First-principles data

We ran r2SCAN on HSE06 geometries on the (Nb<sub>Hf</sub>–F<sub>O</sub>) defect complex in monoclinic hafnium oxide (charge +1, spin 1/2, on the O site with 3 Hf at a mean 2.08 Å, about C1 symmetry, nucleus: F with 2 Hf at 2.13 to 2.25 Å and 1 Nb at 2.22 Å, part of the defect, 2.22 Å from the atom with the most spin) and found that its net spin on the atom (in its Voronoi cell) is 0.035 electrons.

We ran PBEsol on HSE06 geometries on the complex formed by a fluorine interstitial defect and a substitutional vanadium impurity at the silicon site in 4H-silicon carbide (4H polytype, charge -1, spin 1/2, on the hexagonal site of Si, about Cs symmetry, nucleus: F with 2 Si at 1.87 to 1.88 Å and 1 V at 1.89 Å, part of the defect, 1.89 Å from the atom with the most spin) (remark: a mean over unlike nuclei or directions) and found that its net spin on the atom (in its Voronoi cell) is 0.015 electrons.

We ran HSE06 on the (Fe<sub>i</sub>–Au<sub>Si</sub>) defect complex in c-silicon (charge +1, spin 1, about Cs symmetry, nucleus: Si with 3 Si at 2.36 to 2.38 Å, 1 Au at 2.49 Å and 1 Fe at 2.57 Å, 2.57 Å from the atom with the most spin, mean of 2 alike) (remark: may be spin-contaminated) and found that its net spin on the atom (in its Voronoi cell) is -0.077 electrons, its net s spin on the atom (in its PAW sphere) is -0.004 electrons, its net p spin on the atom (in its PAW sphere) is -0.029 electrons and its net d spin on the atom (in its PAW sphere) is -0.001 electrons.

We ran PBEsol on HSE06 geometries on Ge on Zr's site next to Ta on Zr's site in monoclinic ZrO2 (P21/c) (charge 0, spin 1/2, about C1 symmetry, nucleus: Ta with 7 O at 1.96 to 2.25 Å, part of the defect, 3.89 Å from the atom with the most spin) (remark: this charge is never the stable one) and found that its net spin on the atom (in its Voronoi cell) is 0.011 electrons.

We ran DD-PBE0 on HSE06 geometries on Hf on La's site next to interstitial H in hexagonal La2O3 (P-3m1) (charge -1, spin 1/2, about Cs symmetry, nucleus: La with 7 O at 2.33 to 2.76 Å, 4.07 Å from the atom with the most spin, mean of 2 alike) (remark: a lower, rearranged state exists; the cell is far too small for this state) and found that its net spin on the atom (in its Voronoi cell) is 0.004 electrons.